Computed values

crystal	method	Hirshfeld charge on the W in the first reactant [e]	Si-Cl distance (reacting bond in the second reactant) [Å]	Si-Cl Mayer bond order (reacting bond in the second reactant)	Hirshfeld charge on the Si in the second reactant [e]
gas-phase oxidative addition WCp2 + SiH2Cl2 → W(SiH2Cl)Cp2Cl	ωB97X-D3(BJ)	0.20	2.04	1.18	0.35